Simulation summary

With r²SCAN with HSE06 band edges, we obtain for a Co substitutional on Mg in orthorhombic ZnMgO$_2$ [Pmc2$_1$] (ordered alloy) (remark: a further charge may be stable; this method missed its lab check) a most positive thermodynamically stable charge state of 2 e and a lowest stable charge state of 0.00 e.
With HSE06 on r²SCAN geometries, we obtain for an O atom (bonded to 1 In, 1 Ga and 1 Zn; 2.86 Å from the defect) at an O vacancy with one H 3.6 Å away (charge -1; as H on metal; the missing O was bonded to 4 Zn; the metals nearest to the vacant site are Zn at 1.6 Å, In at 1.6 Å, Zn at 1.9 Å, Zn at 3.3 Å and Zn at 3.5 Å) in amorphous 1:3:6 indium-gallium-zinc oxide (remark: such values missed their lab check; a learned potential made the glass; metals trap two of the electrons, and in HSE06 such forms are almost never as stable as charge +1) a ¹⁷O C_Q of 4.92 MHz.
With r²SCAN molecular dynamics, we obtain for a recoiling O atom in InGaZnO4 (layered, Ga/Zn-ordered structure, axes b < a < c, bonded to 2 Ga and 2 Zn, 182-atom cell at 0 K, kicked about 3° off [-100], 58° from pointing at a bonded neighbour, on a line that passes 0.5 Å from the Ga atom 3.9 Å ahead, one trajectory after a recoil of 24.8 eV) (remark: may be off, as a trajectory didn't conserve energy well) a displacement of the primary knock-on atom from its lattice site at 314.54 fs of 4.04 Å and a displacement of the primary knock-on atom from its lattice site at 468.28 fs of 3.75 Å.
Calculations on Ge-H oxidation of the Ge model cluster GeH(GeH$_3$)(OH)-H by HO$_2$⁻(aq) (3 extra explicit H2O, [etchant] = 1 M, one-step oxidation, not the lowest path found) with ωB97M-V/C-PCM//B3LYP-D4 (remark: this method missed its lab check; probably too high, as this functional overestimates saddles with a long O-O bond; ωB97M-V's barriers for Ge and SiGe are far above those from measured etch rates) yield a Gibbs energy of activation at 25 °C taken as the largest increase from the reactants or any preceding minimum of 101.4 kJ mol⁻¹.
With r²SCAN on HSE06 geometries, we obtain for Cl on O's site next to Hf on Zr's site in monoclinic ZrO2 [P21/c] (charge 0, spin 1/2, on the O site with 3 Zr at a mean 2.09 Å, about C1 symmetry, nucleus: Zr with 6 O at 2.10 to 2.27 Å and 1 Cl at 2.44 Å, with the most spin) a spin density integrated over the atom's Voronoi cell of 0.345 electrons.
Calculations on C11b WSi$_2$ with Ni substituted on W sites at the (114)[1$\bar{1}$0] symmetric tilt grain boundary (solute coverage of one atom per 0.82 nm²) with r2SCAN (remark: not checked against measurements) yield an E$_{seg}$ at the most stable segregation site, relative to a substitutional site in bulk WSi$_2$ (negative if bound) of -1.96 eV.
Calculations on a vacancy–N defect pair (v$_\text{Al}$–N$_\text{O}$) in θ-Al$_2$O$_3$ [C2/m] (charge 0, spin 1, on the Al site with 4 O at a mean 1.77 Å and the O site with 3 Al at a mean 1.83 Å, about Cs symmetry, nucleus: Al with 4 O at 1.76 to 1.84 Å and 1 N at 2.30 Å, 2.3 Å from the atom with the most spin, mean of 2 alike) with DD-PBE0 on HSE06 geometries (remark: the isotropic part lacks core polarization) yield a ²⁷Al Fermi contact coupling A$_{iso}$ of -4.74 MHz and an axial part b of the aluminum-27 hyperfine interaction (A∥ = A$_{iso}$ + 2b) of 1.78 MHz.
Calculations on a Sc substitutional on Zr in ZrHfO$_4$ [P2$_1$] (ordered alloy) with DD-RSH-CAM (remark: this method missed its lab check) yield a most positive thermodynamically stable charge state of 1 e and a lowest stable charge state of -1 e.
With r2SCAN, we obtain for Cu substituting for Mo at the coincidence interface of tetragonal MoSi2(110) with β-Si3N4(0001) (substituting for Mo 1.1 Å from the interface plane, one solute atom per 0.53 nm², matched at 3:1 surface cells, rotated by 29.9°, Si3N4 strained by 3.1% and 2.8%) (remark: not checked against measurements; an idealized interface, with no sites tried inside the Si3N4) a segregation energy relative to a substitutional site in bulk MoSi$_2$ (negative = favorable segregation) of -3.50 eV.
With LAK on r²SCAN geometries, we obtain for a Zn atom (bonded to 4 O at 1.93 to 2.26 Å) in amorphous Ga-Zn oxide (Ga:Zn = 1:5) (defect-free, quenched sample 7) (remark: such values missed their lab check; a learned potential made the glass) a ⁶⁷Zn quadrupolar coupling constant C_Q of 34.7 MHz.
Calculations on a single interstitial Ru atom in a-La$_2$Hf$_2$O$_7$ (charge state +3, E$_F$ at midgap, averaged over the lowest-energy site of each cell) with r2SCAN (remark: not checked against measurements; a learned potential made the glass; the glass settled further in some cells) yield a solution energy referenced to bulk Ru of 3.34 eV and a dissolution energy with respect to a free Ru atom of -2.93 eV.
With r2SCAN, we obtain for a B substitutional on In in bixbyite In$_2$O$_3$ [Ia$\bar{3}$] (at the 24d position, 6 × O at ⟨d⟩ = 2.19 Å) (remark: this charge state isn't settled) a boron Bader net charge at a total defect charge of +4 of 2.40 e.
Calculations on the reaction Te-O + HF → Te-F + H-O of one molecule with one Te-O bond in amorphous-phase TeO$_2$ (one site chosen for a low-lying TS, d(Te–O) = 2.13 Å, ∠Te–O–Te = 112°, 4 O on the attacked Te, 2 Te on the leaving O) with PBE0-D3(BJ) on r²SCAN+rVV10 geometries (remark: a learned potential made the glass; the molecule splits at another bond first) yield a calculated zone-centre energy gap of the cell at the product geometry of 4.64 eV.
Calculations on the reaction Sn-O + HCl → Sn-Cl + H-O of one molecule with one Sn-O bond in amorphous-phase SnO$_2$ (one scissile bond of 2.05 Å selected for a low-lying transition state, with 5 O around the target Sn and 3 Sn around the leaving O, whose other bonds are at 106° and 126° to it) with r²SCAN+rVV10 (remark: this method missed its lab check on reaction energies; a learned potential made the glass; other bonds change too; the search is unsure in glasses with a metal; the molecule falls apart with no barrier; the attacked bond doesn't fully break) yield an energy of the product minus that of the free molecule plus the empty glass of 0.27 eV.
Calculations on a Rh substitutional on In in zincblende InP (total magnetic moment 2 μB for q = 0 and 3 μB for q = -1) with HISS (remark: the spin is unsure; such values missed their lab check) yield a reorganization energy in charge state 0, from the optimized geometry of charge state -1 of 0.23 eV, a S (q = 0, from the q = -1 geometry) of 13, an energy of the effective phonon mode at charge 0, 1D configuration coordinate for the 0/-1 transition of 17 meV, a reorganization energy in charge state -1, from the optimized geometry of charge state 0 of 0.24 eV, a S (q = -1, from the q = 0 geometry) of 13 and an energy of the effective phonon mode at charge -1, 1D configuration coordinate for the 0/-1 transition of 17 meV.
With rev-vdW-DF2 with spin-orbit coupling, we obtain for an antiparallel bilayer of GaSe-type AlSe on SnS2 in AbC BaaB stacking (sites lettered from the bottom, anions in capitals, strained to a common lattice) (remark: not checked against measurements) an energy of the top of the valence band measured from the vacuum level on the upper side, at 0.34 of the distance from Γ to K of -6.000 eV, a projected weight of the highest-energy valence band state on layer 1 from the bottom of 9 %, a projected weight of the highest-energy valence band state on layer 2 from the bottom of 91 %, a CB edge position (M point) vs. top vacuum level of -5.450 eV, a layer 1 contribution to the CBM (layers counted from the bottom) of 99 % and a layer 2 contribution to the CBM (layers counted from the bottom) of 1 %.
Calculations on Cl at a vacancy trap on the B sublattice of hexagonal HfB$_2$ [P6/mmm] (Cl at a site neighboring 1 B) with r2SCAN yield a lowest of the three local vibrational mode energies of Cl (host atoms fixed) of 39 meV, a second-lowest of the three local vibrational mode energies of Cl (host atoms fixed) of 40 meV and a vibrational quantum hν of Cl in a rigid host (stiffest of three modes) of 48 meV.
Calculations on a C atom (in C6H18N3Ti; bonded to 3 H and N; C-N 1.44 Å; one of 5 alike) of the adsorbed product of the step Ti(NMe2)4 → Ti(NMe2)3* + NMe2* on p(2×2) asymmetric-dimer reconstruction of clean Si(100) (adsorbate coverage of 0.85 per nm²) with PBEsol ΔSCF on r²SCAN+rVV10 geometries (remark: not checked against measurements; the product may have lower forms) yield a core-level C 1s binding-energy shift relative to C bonded to 3 H and N in gaseous Ti(NMe2)4, a mean over 8 such atoms of 0.12 eV.
With harmonic transition-state theory on r²SCAN+rVV10//rev-vdW-DF2, we obtain for H–I bond scission of HI* to H* + I* over the Al termination of Ni$_2$Al$_3$(10$\bar{1}$1) (remark: the same calculation in rev-vdW-DF2 missed its lab check on barriers; the saddle is mainly another motion than the bond's breaking) a log₁₀ of the forward rate constant k$_f$ (s⁻¹) at 200 °C of 12.4, a log₁₀ of the forward rate constant k$_f$ (s⁻¹) at 300 °C of 12.4, a log₁₀ of the forward rate constant k$_f$ (s⁻¹) at 400 °C of 12.4, a log10(k$_{rev}$/s⁻¹) at 300 °C, per site at unit coverages of -8.3 and a log10 of the fraction of gas-phase collisions with the surface that lead to reaction at 300 °C of 0.0.
Calculations on an ordered monolayer of the sulfonic acid C18H38O3S (R-SO3H → RSO3* + H*, R = octadecyl, H* on a surface anion) on pristine (010) surface of β-Ga$_2$O$_3$ (molecules packed at 4.37 per nm², 3 to a cell) with BEEF-vdW on rev-vdW-DF2 geometries (remark: this kind of calculation missed its lab check; such changes were mostly too negative) yield a surface-dipole contribution to the work function change on coating (vacuum-level step, no band bending) of -1.13 eV.
Calculations on an O atom (neighbours Ga at 1.85 Å (which has 4 O), Ga at 1.87 Å (4 O), In at 2.28 Å (6 O); 2.49 Å from the defect) at an O vacancy (charge 0; the missing O was bonded to 2 Ga and 1 Zn; nearest metals Ga at 1.6 Å, Zn at 1.7 Å, Ga at 2.2 Å, Ga at 2.6 Å and In at 3.3 Å) in amorphous 1:4:1 indium-gallium-zinc oxide with HSE06 ΔSCF on r²SCAN geometries (remark: not checked against measurements; a learned potential made the glass) yield an E$_B$(O 1s) − ⟨E$_B$(O 1s, defect-free film)⟩ of -0.14 eV.
With r²SCAN ΔSCF on r²SCAN+rVV10 geometries, we obtain for a C atom (bonded to 3 H and Si; one of 3 alike) of intact adsorbed SiMe3(OH) on clean CoSi$_2$(111) with the surface stacking sequence Si/Co/Si (adsorbate coverage of 0.91 per nm²) (remark: not checked against measurements; the hole is probably overscreened in this small cell) a core-level C 1s binding-energy shift (relative to C bonded to 3 H and Si in gaseous SiMe3(OH), after adding the adsorbate-free surface's work function) of 0.00 eV.
Calculations on the etch step (*Si)3CH + F(g) → (*Si)3C• + HF(g) (F• taking H) on fully H-passivated 4H-SiC(000$\bar{1}$) surface, with one H bonded to every outermost C atom (cell area 0.98 nm²) with HSE06-D3(BJ)//r²SCAN+rVV10 with a ωB97M-V cluster correction (remark: not checked against measurements; on the hexagonally stacked one of this polytype's two terraces) yield an energy of the separated products relative to the separated reactants of -1.45 eV, a reaction energy from the separated reactants to the adsorbed products, before desorption of -1.82 eV and an energy to desorb the gaseous product of 0.37 eV.
With rev-vdW-DF2, we obtain for Zn adsorbed on free-standing single-layer 2H-MoS$_2$ (remark: such values missed their lab check) a (+1/0) CTL above the VBM of -0.11 eV, a (+1/0) CTL below the CBM of 1.84 eV and a charge-state transition energy E(+1/0) on the absolute vacuum scale of -6.27 eV.
With PBEsol on HSE06 geometries, we obtain for Ge on Al's site next to S on N's site in wurtzite AlN [P63mc] (charge +1, spin 1/2, about Cs symmetry, nucleus: S with 3 Al at 2.23 to 2.27 Å and 1 Ge at 2.34 Å, part of the defect, 2.34 Å from the atom with the most spin) (remark: this charge is never the stable one; the isotropic part lacks core polarization) a ³³S Fermi contact hyperfine coupling of -1.23 MHz and a b(³³S) [A∥ = a + 2b] of -0.25 MHz.
Calculations on an interstitial He atom in trigonal Ta$_2$N [P$\bar{3}$1m] (additional low-energy He_i geometry, neighbours Ta ×4 and N ×1, nearest pristine-lattice Ta site at 1.72 Å) with r2SCAN yield a d$_{min}$(He-Ta) of 1.87 Å and a d$_{min}$(He-N) of 2.35 Å.
Calculations on interstitial-type H defect near the boundary of non-crystalline La$_2$O$_3$ on non-crystalline SiO$_2$ (within amorphous La$_2$O$_3$, 5.3 Å off interface 2, attached to 1 O in charge state q = +1, to 3 La in charge state q = -1) with HSE06 (remark: one site in one model; a metastable level; the H stays a proton, with its electrons on the stack's own atoms; not converged with the cell's size; this method missed its lab check; includes rebonding) yield a Franck–Condon (vertical) transition level from charge 0 to +1, above E$_v$ of a-La$_2$O$_3$ of 2.63 eV, a relaxation energy after the vertical transition from charge 0 to +1 of 1.51 eV and a ΔQ = (Σ m$_i$ ΔR_i²)^½ between charge states +1 and 0 of 24.1 amu^½ Å.
Calculations on a C atom (bonded to 3 Si at 1.83 to 1.85 Å and 1 Al at 1.91 Å; bonded to the added Al; 4.0 Å into the 4H-SiC from the interface at the Si face (0001) of 4H-SiC) at Al on Si's site with added H (charge 0; 1.5 Å into the 4H-SiC from the interface at the Si face (0001) of 4H-SiC) in a stack of nitrided SiO$_2$ on the 4H-SiC{0001} faces with HSE06 ΔSCF (remark: atoms' shifts narrowly missed their lab check; one small model of the interface) yield a C 1s XPS peak shift toward higher binding energy relative to the mean line inside defect-free 4H-SiC of -0.73 eV.
With ωB97M-V/SMD//B3LYP-D4, we obtain for the aqueous cleavage of the Si-O bond of Si(OSiH3)2(CH3)-OSiH3 (a cluster model of a low-k organosilicate) by water (helped by F⁻) (3 additional explicit water molecules, 1 M etchant, associative mechanism) (remark: this method missed its lab check) a gas-phase electronic contribution to the activation free energy at 25 °C of -46.9 kJ mol⁻¹, a zero-point correction to the Gibbs free energy barrier at 25 °C of 2.8 kJ mol⁻¹, a thermal enthalpy correction to ΔG‡ (excluding ZPE) at 25 °C of -8.5 kJ mol⁻¹ and a −TΔ‡S (25 °C) of 76.8 kJ mol⁻¹.
Calculations on vacancy-assisted Fe migration in cubic AlOs [Pm$\bar{3}$m] (occupying the Al lattice site, associated with a missing Al atom) with optB86b-vdW on r²SCAN geometries (remark: not checked against measurements; in the lowest pair an atom of Os has filled the Al vacancy and left its own site empty) yield an impurity–vacancy binding energy (positive if attractive) of 0.01 eV.
With r²SCAN with HSE06 band edges, we obtain for an interstitial Si atom in bixbyite Dy$_2$O$_3$ (growth conditions chosen to minimise the dopant's formation energy, Si chemical potential 0 eV referenced to the element) (remark: a lower state may be missing; an unsure finite-size correction; the guest's 4f shell is frozen; not checked against measurements) an E$_{form}$ (E$_F$ at midgap) of 0.15 eV.
With HSE06//r²SCAN+rVV10, we obtain for the removal of one surface atom as GeI(g) on initially bare Ge(100), with buckled dimers (p(2×2)), after adsorbing 4.7 I per nm² (1.28 nm² cell) (remark: not checked against measurements; an upper bound) an energy required for removal at the least strongly held site found, any ligands being taken from the surface of 4.32 eV.